{"formula": "Ta4Mo3Te14", "sg": "P-62c", "case": "(0001) surface", "xc": "r²SCAN+rVV10", "valence band maximum below the vacuum level [eV]": 5.17}
{"formula": "Mg3V2O8", "sg": "#64", "case": "(130) surface plane", "xc": "r²SCAN", "valence band maximum below the vacuum level [eV]": 7.67}
{"formula": "BaB2O4", "sg": "#148", "case": "(01-15) surface plane", "xc": "r²SCAN+rVV10", "valence band maximum below the vacuum level [eV]": 5.57}
{"formula": "CaMg4Bi2Te2", "sg": "#164", "case": "(0001) surface plane", "xc": "r²SCAN+rVV10", "valence band maximum below the vacuum level [eV]": 4.93}
{"formula": "Li2SnO3", "sg": "C2/m", "case": "(001) surface", "xc": "r²SCAN", "valence band maximum below the vacuum level [eV]": 5.04}
{"formula": "AlWO4", "sg": "#14", "case": "(111) surface plane", "xc": "r²SCAN+U", "valence band maximum below the vacuum level [eV]": 6.00}
{"formula": "α′-P4Se3", "case": "(102) surface plane", "xc": "r²SCAN+rVV10", "valence band maximum below the vacuum level [eV]": 5.83}
{"formula": "BaTi3O7", "sg": "#11", "case": "(010) surface plane", "xc": "r²SCAN", "valence band maximum below the vacuum level [eV]": 6.03}
{"formula": "TiSn6O8", "sg": "#216", "case": "(110) surface plane", "xc": "r²SCAN+rVV10", "valence band maximum below the vacuum level [eV]": 5.46}
{"formula": "CaMgCl4", "sg": "#88", "case": "(001) surface plane", "xc": "r²SCAN+rVV10", "valence band maximum below the vacuum level [eV]": 8.12}
{"formula": "PbO2", "sg": "P-3m1", "case": "(0001) surface", "xc": "r²SCAN", "valence band maximum below the vacuum level [eV]": 8.32}
{"formula": "RbNa2BiTe3", "sg": "#198", "case": "(100) surface plane", "xc": "r²SCAN+rVV10", "valence band maximum below the vacuum level [eV]": 4.79}
{"formula": "Bi2SnS4", "sg": "#166", "case": "(0001) surface plane", "xc": "r²SCAN", "valence band maximum below the vacuum level [eV]": 6.18}
{"formula": "Y2Hf3N6", "sg": "#12", "case": "(131) surface plane", "xc": "r²SCAN", "valence band maximum below the vacuum level [eV]": 3.74}
{"formula": "Al2S3", "sg": "#159", "case": "(10-10) surface plane", "xc": "r²SCAN+rVV10", "valence band maximum below the vacuum level [eV]": 6.54}
{"formula": "CaH2", "sg": "#164", "case": "(0001) surface plane", "xc": "r²SCAN+rVV10", "valence band maximum below the vacuum level [eV]": 4.87}
{"formula": "olivine-type LiInSiO4", "case": "(101) surface plane", "xc": "r²SCAN", "valence band maximum below the vacuum level [eV]": 6.13}
{"formula": "Li4MoO5", "sg": "#15", "case": "(111) surface plane", "xc": "r²SCAN+U", "valence band maximum below the vacuum level [eV]": 5.61}
{"formula": "SiC2H4F4", "sg": "#2", "case": "(1-10) surface plane", "xc": "r²SCAN+rVV10", "valence band maximum below the vacuum level [eV]": 6.98}
{"formula": "Ca2Ag3SbO6", "sg": "#12", "case": "(010) surface plane", "xc": "r²SCAN", "valence band maximum below the vacuum level [eV]": 4.00}
{"formula": "La3YSi4O13", "sg": "#2", "case": "(001) surface plane", "xc": "r²SCAN", "valence band maximum below the vacuum level [eV]": 6.15}
{"formula": "BiCuBr4", "sg": "#91", "case": "(110) surface plane", "xc": "r²SCAN", "valence band maximum below the vacuum level [eV]": 5.85}
{"formula": "SrGa2S4", "sg": "#70", "case": "(121) surface plane", "xc": "r²SCAN+rVV10", "valence band maximum below the vacuum level [eV]": 5.65}
{"formula": "B-Ta2O5", "case": "(111) surface plane", "xc": "r²SCAN", "valence band maximum below the vacuum level [eV]": 7.62}